DFT results

Q: What does LDA give for GeBiSbS4 (space group R3m, #160)?
A: The bulk modulus B is 49 GPa.

Q: What does PET-OMat-S (machine-learned potential) give for Na2BaNI (space group P4/mmm)?
A: The bulk modulus B is 26 GPa.

Q: What does PBEsol give for Zn4Te3Se (space group Pm-3m, #221)?
A: The bulk modulus B is 68 GPa.

Q: What does LDA give for ZrTaC2 (space group P4/mmm, #123)?
A: The bulk modulus B is 304 GPa.

Task: estimate the MACE-MPA-0 (machine-learned potential) result for LaScSi2O7 (space group C2, #5).
Answer: bulk modulus B 133 GPa

Q: What does LDA give for boron arsenide (BAs) (space group P63/mmc, #194)?
A: The bulk modulus B is 63 GPa.
As measured, BAs (cubic, F-43m) has a bulk modulus of 148 GPa.

Q: What does rev-vdW-DF2 give for SnWS4 (space group P2/m, #10)?
A: The bulk modulus B is 41 GPa.

Q: What does r2SCAN give for Ni7Au (space group Fm-3m, #225) (cell parameters taken from CuNi7)?
A: The bulk modulus B is 300 GPa.